DFT results

According to PBEsol, Ni5FeCo4 [P4/mmm] has a mean atomic volume of 10.7 A^3/atom.
According to r2SCAN, MgCu$_{2}$ZnO$_{4}$ [No. 5] (remark: doubtful) has a net magnetic moment μ of 0.16 Bohr magnetons per atom.
According to PBEsol, Rh3Co [Pm-3m] (+1.5% uniaxial strain along [110], other dimensions held) has a density of states N(E) averaged over approximately E$_{F}$ ± 0.2 eV of 1.510 states/eV per atom, a mean carrier speed at the Fermi energy of 3.337 10⁵ m/s, a spin polarization near the Fermi level of -1.79 %, a highest spin magnetic moment among all atomic sites of 1.830 μB, an E$_{MCA}$ (positive: easy axis, negative: easy plane) of -0.003 meV/atom and a K$_{MCA}$ (> 0 for an easy axis) of -0.035 MJ/m³.
At the TM level, epsilon-Fe (+3% uniaxial strain along [1-100]) shows a density of states N(E) averaged over approximately E$_{F}$ ± 0.2 eV of 1.231 states/eV per atom, a mean carrier speed at the Fermi energy of 3.496 10⁵ m/s, an energy relative to the unstrained structure of 13.78 meV/atom and an axial stress under uniaxial loading (tensile positive) of 14.37 GPa.
At the r2SCAN level, YAuO3 [R-3c] shows a ρ$_{calc}$ of 8.566 g/cm³, a nearest-neighbor distance averaged over all atoms of 2.156 Å, a lattice constant a of 5.891 Å, a cell parameter along the c axis of 12.92 Å and an average distance from the Au site to its 6 nearest neighbors of 2.142 Å.
According to PBEsol, ErAl$_{2}$ [No. 227] has a lattice constant a of 7.792 Å, a ρ$_{calc}$ of 6.212 g/cm³, a nearest-neighbor distance averaged over all atoms of 2.913 Å, a min. Er–1NN distance of 3.230 Å and a longest center-to-vertex distance in the Er coordination polyhedron of 3.374 Å. As measured, ErAl2 (Fd-3m) has a = 7.79 Å and a density of 6.203 g/cm³ (X-ray density).
According to r2SCAN, Mg$_{2}$Ni$_{2}$Si$_{3}$ [No. 12] has a formation energy of -0.35 eV/atom.
At the PBEsol level, Zr$_{3}$Rh$_{2}$PdAlIn$_{2}$ [No. 38] (+2% biaxial strain in the (001) plane, other dimensions held) shows a density of states N(E) averaged over approximately E$_{F}$ ± 0.2 eV of 0.555 states/eV per atom, an energy relative to the unstrained structure of 13.23 meV/atom and a mean in-plane stress σ$_{∥}$ (positive = tensile) of 5.542 GPa.